As2SbSe2 (No. 166), start: r²SCAN
functional: G0W0 from r2SCAN
G0W0 electron lifetime at 2 eV: 13.2 fs
G0W0 electron inelastic scattering length at 2 eV: 8.8 nm
G0W0 quasiparticle lifetime of holes 2 eV below the Fermi level: 5.2 fs
hole IMFP at 2 eV (G0W0): 3.6 nm
G0W0 electron inelastic scattering length at 5 eV: 1.6 nm

Ta2TcW (No. 225)
functional: G0W0 from r2SCAN
G0W0 electron lifetime at 2 eV: 19.4 fs
G0W0 electron inelastic scattering length at 2 eV: 8.2 nm
G0W0 electron inelastic scattering length at 5 eV: 1.3 nm
G0W0 quasiparticle lifetime of holes 2 eV below the Fermi level: 7.6 fs
hole IMFP at 2 eV (G0W0): 3.1 nm

In3Se4 (No. 166), start: r²SCAN
functional: G0W0 from r2SCAN
G0W0 electron lifetime at 2 eV: 4.6 fs
G0W0 electron inelastic scattering length at 2 eV: 1.9 nm
G0W0 quasiparticle lifetime of holes 2 eV below the Fermi level: 15.2 fs
hole IMFP at 2 eV (G0W0): 5.8 nm
G0W0 electron inelastic scattering length at 5 eV: 1.3 nm

RhGe2 (Fm-3m)
functional: G0W0 from r2SCAN
G0W0 electron lifetime at 2 eV: 12.0 fs
G0W0 electron inelastic scattering length at 2 eV: 9.6 nm
G0W0 electron inelastic scattering length at 5 eV: 2.1 nm
G0W0 quasiparticle lifetime of holes 2 eV below the Fermi level: 7.9 fs
hole IMFP at 2 eV (G0W0): 3.1 nm

CuOPt2Ti3 (No. 227), start: r²SCAN
functional: G0W0 from r2SCAN
G0W0 electron lifetime at 2 eV: 2.5 fs
G0W0 electron inelastic scattering length at 2 eV: 0.2 nm
G0W0 quasiparticle lifetime of holes 2 eV below the Fermi level: 7.4 fs
hole IMFP at 2 eV (G0W0): 0.7 nm
G0W0 electron inelastic scattering length at 5 eV: 0.3 nm

Pd2Te (No. 62)
functional: G0W0 from r2SCAN
G0W0 electron lifetime at 2 eV: 7.7 fs
G0W0 electron inelastic scattering length at 2 eV: 3.6 nm
G0W0 electron inelastic scattering length at 5 eV: 1.7 nm
G0W0 quasiparticle lifetime of holes 2 eV below the Fermi level: 6.2 fs
hole IMFP at 2 eV (G0W0): 0.8 nm

S3Sc3Se (No. 8)
functional: G0W0 from r2SCAN
G0W0 electron lifetime at 2 eV: 1.5 fs
G0W0 electron inelastic scattering length at 2 eV: 0.2 nm
G0W0 electron inelastic scattering length at 5 eV: 0.9 nm
G0W0 quasiparticle lifetime of holes 2 eV below the Fermi level: 14.5 fs
hole IMFP at 2 eV (G0W0): 4.0 nm

Be6Cu6Zn (No. 139), start: r²SCAN
functional: G0W0 from r2SCAN
G0W0 electron lifetime at 2 eV: 13.7 fs
G0W0 electron inelastic scattering length at 2 eV: 15.9 nm
G0W0 quasiparticle lifetime of holes 2 eV below the Fermi level: 11.8 fs
hole IMFP at 2 eV (G0W0): 6.2 nm
G0W0 electron inelastic scattering length at 5 eV: 3.2 nm

AlGe2HfTa4 (No. 140), start: r²SCAN
functional: G0W0 from r2SCAN
G0W0 electron lifetime at 2 eV: 12.6 fs
G0W0 electron inelastic scattering length at 2 eV: 4.4 nm
G0W0 quasiparticle lifetime of holes 2 eV below the Fermi level: 6.3 fs
hole IMFP at 2 eV (G0W0): 1.2 nm
G0W0 electron inelastic scattering length at 5 eV: 0.6 nm

Pd2Si (No. 189)
functional: G0W0 from r2SCAN
G0W0 electron lifetime at 2 eV: 18.4 fs
G0W0 electron inelastic scattering length at 2 eV: 9.3 nm
G0W0 electron inelastic scattering length at 5 eV: 2.3 nm
G0W0 quasiparticle lifetime of holes 2 eV below the Fermi level: 16.9 fs
hole IMFP at 2 eV (G0W0): 2.0 nm

HgNaPt (No. 216), start: r²SCAN
functional: G0W0 from r2SCAN
G0W0 electron lifetime at 2 eV: 8.5 fs
G0W0 electron inelastic scattering length at 2 eV: 7.7 nm
G0W0 quasiparticle lifetime of holes 2 eV below the Fermi level: 2.5 fs
hole IMFP at 2 eV (G0W0): 0.4 nm
G0W0 electron inelastic scattering length at 5 eV: 1.4 nm

P3Sn4 (No. 166), start: r²SCAN
functional: G0W0 from r2SCAN
G0W0 electron lifetime at 2 eV: 13.9 fs
G0W0 electron inelastic scattering length at 2 eV: 15.5 nm
G0W0 quasiparticle lifetime of holes 2 eV below the Fermi level: 12.3 fs
hole IMFP at 2 eV (G0W0): 9.2 nm
G0W0 electron inelastic scattering length at 5 eV: 2.7 nm